Crystal	Space group	Functional	Remark	Result
monoclinic Bi2O3(10-1)/rhombohedral Cs2O(0001) junction	-	r²SCAN+rVV10	-	work of separation 0.234 J/m²; shortest distance across 3.19 Å; interface dipole 0.983 eV
P-4m2 InGaP2(100) [zincblende (110)] on P4mm BaTiO3(100), fit 4	-	r²SCAN+rVV10	-	work of separation 0.845 J/m²; shortest distance across 2.26 Å; interface dipole 0.289 eV
Im-3m V(111) on R3m InGaZnO4(11-20)	-	r²SCAN+rVV10	this method failed a lab check: work of separation	work of separation 3.55 J/m²
Pbca PdSe2(001) on Pnma CaZrO3(010)	-	r²SCAN+rVV10	-	work of separation 0.614 J/m²; shortest distance across 2.98 Å; interface dipole -0.383 eV
body-centered tetragonal In(110)/cubic TiIr3(100) junction	-	r²SCAN+rVV10	-	work of separation 3.39 J/m²; shortest distance across 2.70 Å; contact potential -1.09 eV
orthorhombic RuB2(110)/tetragonal PbTiO3(100) interface	-	r²SCAN+rVV10 with HSE06 band edges	this method failed a lab check: a barrier's change between two metals on one substrate	electron barrier 0.531 eV; hole barrier 2.33 eV
tetragonal LaRuSi	P4/nmm, No. 129	DFT (r2SCAN)	-	net magnetic moment 0.00 μB per atom
trigonal BaMg2P2(0001) on hexagonal MoS2(0001)	-	r²SCAN+rVV10 with HSE06 band edges	-	valence offset (film less substrate) 0.938 eV; conduction offset (film less substrate) 1.25 eV
bcc Ta(111)/hexagonal Nb2AlC(0001) junction	-	r²SCAN+rVV10	-	work of separation 4.43 J/m²; shortest distance across 2.58 Å; contact potential -0.912 eV
cubic Li2Se(110)/monoclinic Cu2GeS3(010) junction	-	r²SCAN+rVV10	-	work of separation 0.483 J/m²; shortest distance across 2.47 Å; interface dipole -1.14 eV
NiGeTeO6	P312	r²SCAN+U	-	formation energy -1.43 eV per atom
tetragonal Ti5Si4(001)/SiC(100) (F-43m) junction	-	r²SCAN+rVV10	-	shortest distance across 1.89 Å
rhombohedral In5Cl9(10-11)/hexagonal MoTe2(0001) junction	-	r²SCAN+rVV10	-	work of separation 0.142 J/m²; shortest distance across 3.54 Å; interface dipole 0.0338 eV
orthorhombic La2NiGaSi2	Imm2, No. 44	DFT (r2SCAN)	-	shear modulus 50 GPa; Young's modulus 127 GPa
fcc Au(100)/rhombohedral AgInO2(01-12) junction	-	r²SCAN+rVV10	-	shortest distance across 2.28 Å; interface dipole 0.248 eV
ZnO/Mg0.125Cd0.125Zn0.75O heterojunction, (0001) orientation, at the in-plane lattice constant of In0.125Ga0.875N	-	HSE06 with spin–orbit coupling	-	electron barrier from the first layer into the second -0.156 eV; calculated first layer's gap 2.47 eV; calculated second layer's gap 2.40 eV
tetragonal ordered Mg0.25Zn0.75Te	I-42m, No. 121	DFT (r2SCAN)	-	density 5.08 g/cm³; energy above competing phases 13 meV/atom; cohesive energy 2.58 eV/atom
P4/mmm MnPt(110) on F-43m ZnS(110)	-	r²SCAN+rVV10	this method failed a lab check: work of separation	work of separation 1.44 J/m²
tetragonal SrCu2S2	I41/amd, No. 141	hybrid DFT (HSE06)	-	calculated least direct gap 3.07 eV; calculated band gap with spin-orbit coupling 3.06 eV
cubic TiN(100)/rhombohedral Y2C(0001) junction	-	r²SCAN+rVV10	-	work of separation 2.11 J/m²; shortest distance across 2.43 Å; contact potential -1.11 eV
Ia-3 La2O3(110) on Cmc21 ZrGeTe4(010)	-	r²SCAN+rVV10 with HSE06 band edges	-	valence offset (film less substrate) -2.03 eV; conduction offset (film less substrate) 2.24 eV
trigonal Ho2O2Se(01-11) on tetragonal BaSe3(001)	-	r²SCAN+rVV10 with HSE06 band edges	4f levels left out	valence offset (film less substrate) 0.802 eV; conduction offset (film less substrate) 1.91 eV
GaN–amorphous Al0.9Pr0.1O1.5 interface	-	dielectric-dependent PBE0	a learned potential made the glass; 4f levels left out	calculated insulator gap 6.99 eV
In0.1875Al0.125Ga0.6875As/Al0.875Ga0.125As0.9375P0.0625 on GaAs(001)	-	HSE06 with spin–orbit coupling	-	electron barrier from the first layer into the second 0.202 eV; hole barrier from the first layer into the second 0.551 eV; calculated first layer's gap 1.23 eV; calculated second layer's gap 1.98 eV